Calculations on the (100) surface plane of PbTe3 (space group P4/nmm) (t_film = 8.9 Å) with HSE06 yield a calculated band gap of 0.0 eV.
Calculations on the (110) surface plane of Heusler GaNi2Sc (t_film = 10.5 Å) with r2SCAN+rVV10 yield a work function Φ of 4.0 eV.
Calculations on AlIn2CoIr2Ti3 (space group Amm2) with GGA-PBEsol yield a N(E) within ~0.4 eV of E_F of 0.631 states/eV per atom, a spin polarisation near the Fermi level of 2.60 % and a maximum local spin moment of 0.342 μB.
Calculations on CuAuBa2 (space group Pmc21) with GGA-PBEsol yield a N(E) within ~0.4 eV of E_F of 0.663 states/eV per atom.
With GGA-PBEsol, we obtain for a neutral vacant aluminum site (Va(Al)) in Al2Ga3ScN6 (space group P-4m2) (48 atoms per supercell) a net spin magnetisation per cell of 1 μB and a maximum local spin moment of 0.371 μB.
Calculations on Ag7Cu2 (space group P-3m1) with r²SCAN yield a formation energy per atom of 0.1 eV per atom.
With PET-OMat-S (machine-learned potential), we obtain for the (110) surface plane of NiInGe (space group F-43m) (t_film = 8.4 Å) a γ_surf of 0.8 J/m².
With r²SCAN, we obtain for the (010) surface plane of Ta2Mg2O7 (space group P-1) (t_film = 10.3 Å) an EA of 2.4 eV.